Computed values

C dangling bond (backed by three Si, a C adatom over a second-layer C) with added F near the interface of nitrided SiO2 on the polar faces of 4H-SiC, d = 0.4 Å into nitrided a-SiO2, interface 1 (4H-SiC Si face, (0001))
functional: HSE06 hybrid DFT
remark: one site in one model
net spin moment (charge state +1): 1 μB
length of the F atom's shortest bond, to C (charge state +1): 1.367 Å
intrinsic atomic orbital (IAO) charge of the F atom (charge state +1): -0.27 e
largest Hirshfeld spin of one atom, on Si (charge state +1): 0.24 μB

Cu on Si's site near the interface of pseudomorphic Si0.75Ge0.25 on Si(001), 2.0 Å on the Si side of interface 1, site bonded to 4 Si atoms
functional: HSE06 hybrid DFT
remark: one site in one model
net spin moment (charge state 0): 1 μB
length of the Cu atom's shortest bond, to Si (charge state 0): 2.311 Å
intrinsic atomic orbital (IAO) charge of the Cu atom (charge state 0): 0.65 e
largest Hirshfeld spin of one atom, on Si (charge state 0): 0.19 μB